Simulation summary

compound & space group & case & functional & result \\
\hline
HfZr$_{4}$Zn & No. 123 & +1.5% biaxial (100) strain at constant perpendicular cell length & PBEsol & density of states within about 0.2 eV of the Fermi energy 1.250 states/eV per atom; E$_{strained}$ − E$_{unstrained}$ 6.371 meV per atom; mean biaxial stress (tension positive) 3.304 GPa \\
Sc4TiNi5 & P4/mmm & - & PBEsol & density of states within about 0.2 eV of the Fermi energy 0.836 states/eV per atom \\
Ru$_{2}$NiSn$_{3}$ & No. 65 & in the unit cell of Fe$_{2}$NiSn$_{3}$ & BEEF-vdW & density of states within about 0.2 eV of the Fermi energy 0.652 states/eV per atom; largest on-site spin moment 0.566 μB \\
InGa$_{2}$B$_{2}$Bi$_{5}$ & No. 160 & (0001)-plane biaxial strain: +1.2% & PBEsol & density of states within about 0.2 eV of the Fermi energy 0.199 states/eV per atom; mean biaxial stress (tension positive) 1.008 GPa \\